Au₂CdSiTe₄ [I-4] / mBJ / mean electron effective mass: 0.05 m_e